Simulation summary

With DFT-r2SCAN, we obtain for a RbIO2F2(100) slab [#29] (4.2 Å thick film) an electron affinity χ of 2.4 eV.
Calculations on a TlMnVCl6(11-20) slab [#149] (6.3 Å thick film) with DFT-r2SCAN yield an electron affinity χ of 5.2 eV.